compound  space group  system  method  remark  cell spin magnetic moment [Bohr magnetons]  maximum atom-resolved spin moment [Bohr magnetons]
monoclinic Sr2HfPtO6  C2/m  indium substitutional on hafnium, substituted fraction x = 1/4  r²SCAN  doubtful: the moment doesn't fit the electron count, so bands are partly filled on this k-mesh  0.680  0.066
tetragonal CsV2S2O  P4/mmm  iron substitutional on vanadium, substituted fraction x = 1/8  HSE  -  0.995  3.441